| Compound | Symmetry | Case | Functional | Remark | Result |
|---|---|---|---|---|---|
| Y2Te3 (yttrium(III) telluride) | C2/m, monoclinic | - | r2SCAN+D4 | - | formation enthalpy -1.64 eV/atom |
| Mg7Mo16NiO32 | Cmm2, orthorhombic | - | r2SCAN+U | the magnetic order is undecided | net magnetization 0.00 μB per atom |
| As2Ca15Mg6S12Sb4 (0001) | P3, trigonal | - | r2SCAN+rVV10 | may be polar | surface energy σ 0.82 J m-2 |
| Ca3La2Ge5 | Cmcm | - | DFT (r2SCAN) | - | formation enthalpy -0.82 eV/atom |
| Al3Ni4Ti (01-18) | R-3m, rhombohedral | slab: large | learned potential, on a structure that it relaxed and DFT didn't | - | ΔE_H* (MLFF energy and relaxation, not DFT-relaxed) -0.79 eV; ΔE_N* (MLFF energy and relaxation, not DFT-relaxed) -1.83 eV; ΔΔE_ads(H − N) with both relaxation and energies from a machine-learning interatomic potential and no DFT relaxation 1.04 eV |
| Pd5CuSn2 | Pbam | - | DFT (PBEsol) | - | mass density 11.25 g/cm^3; formation energy ΔEcp relative to the most competing phases 7 meV/atom; density of states at the Fermi level 0.37 per eV per atom |
| GdSnTaO6 | P21/c | - | DFT (r2SCAN) | - | mass density 8.11 g/cm^3; formation energy ΔEcp relative to the most competing phases 45 meV/atom; E_coh per atom 6.51 eV/atom |
| MgHfO3 (magnesium hafnate) | R3c, rhombohedral | (01-15) face | DFT (r2SCAN) | - | surface energy σ 1.90 J m-2 |
| TaWB2 | Amm2 | (111) surface | DFT (r2SCAN) | on the TaB side of (111), next to Ta and W, at a higher saddle than the lowest, with the bond at 1.21 Å | ETS(N2 dissociation, r²SCAN) 0.50 eV |
| Na2CaMn2GeV2O12 | I41/acd | - | DFT (r2SCAN) | - | mass density 4.02 g/cm^3; E_coh per atom 5.33 eV/atom |
| In2O7W2 | P21/c, monoclinic | - | r2SCAN+U+rVV10 | - | G 24 GPa; Young's modulus 63 GPa |
| Ca3Sn2O7 | Pnma | (100) surface | DFT (r2SCAN) | - | surface energy σ 1.25 J m-2 |
| Ca3CdZnAs2Se2 | R3m | - | r2SCAN+rVV10 | - | mass density 4.68 g/cm^3; formation energy ΔEcp relative to the most competing phases 23 meV/atom; E_coh per atom 3.80 eV/atom |
| AlBi2N2Zr4 | P63/mmc, hexagonal | - | DFT (r2SCAN) | - | average volume per atom 19.6 Å³/atom |
| KCr15S24 | P2 | - | DFT (r2SCAN) | - | formation enthalpy -1.00 eV/atom |
| Al2BaF2Ge2Mg3O10 | C2, monoclinic | - | hybrid DFT (HSE06) | - | average volume per atom 12.9 Å³/atom |
| CrB-type scandium monosilicide | - | - | DFT (r2SCAN) | - | average vacancy-set energy 2.13 eV |
| NiRh2O6 | P42/mnm | - | DFT (r2SCAN) | - | formation enthalpy -0.90 eV/atom |
| Cu2In2NiPd3 (110) | C2/m, monoclinic | no spin | DFT (r2SCAN) | - | surface energy σ 1.25 J m-2 |
| Ca3Mg2WSi2O12 | I41/acd | - | DFT (r2SCAN) | - | formation enthalpy -3.06 eV/atom |
| NaCa3AlAs2Se2 | P2/m | (113) surface | r2SCAN+rVV10 | - | surface energy σ 0.60 J m-2 |
| 1H-AlCaSi (0001) | P-6m2, hexagonal | - | DFT (r2SCAN) | - | surface energy σ 0.99 J m-2 |
| Fe12H26O27Si | Cm, monoclinic | - | r2SCAN+U+rVV10 | - | average volume per atom 11.0 Å³/atom |
| LaBi5Sb2S12 | P21/m | - | r2SCAN+rVV10 | - | G 16 GPa; Young's modulus 41 GPa |